baddeleyite (zirconia), F_O-N_O complex, charge -1, spin 1/2, on the O site with 4 Zr at a mean 2.21 Å and the O site with 3 Zr at a mean 2.09 Å, about C1 symmetry, nucleus: Zr with 6 O at 2.10 to 2.30 Å and 1 F at 2.18 Å, with the most spin; r2SCAN on HSE06 geometries; atomic spin population (Voronoi partitioning) 0.283 electrons
the gas-phase protolysis SiBr3Cl + HCl → SiBr2Cl2 + HBr; ωB97M-V//ωB97X-D3(BJ); Eckart tunnelling correction κ for the highest-energy TS at 100 °C 1.1; Eckart tunnelling correction κ for the highest-energy TS at 200 °C 1.1; Eckart tunnelling correction κ for the highest-energy TS at 300 °C 1; Eckart tunnelling correction κ for the highest-energy TS at 400 °C 1
antipolar orthorhombic (Pbca) Hf0.5Zr0.5O2 doped with 12.5 cat.% Ce, epitaxially strained to the (001) plane of the polar phase at 0% biaxial strain, in its own lowest-energy orientation, single Hf14Zr14Ce4O64 SQS; r2SCAN+rVV10; CN_eff(O) 3.4; d_mean(O), bond length 2.155 Å
silanol-terminated SiO2 (α-cristobalite, (101) face) with 4.9 single ≡Si–OH sites per nm², C atom (in C12H31GaN3; bonded to 3 H and C; C-C 1.53 Å; one of 5 alike) of reacted Ga(NEt2)3 (turned into C12H31GaN3 (with H from the slab, on O)), adsorption density 0.61 nm⁻²; r2SCAN ΔSCF on r2SCAN+rVV10 geometries (remark: its lab check passed, but had no case like this; other products may be lower); BE(C 1s) relative to E_vac of the surface prior to adsorption (single-line experimental calibration) 290.35 eV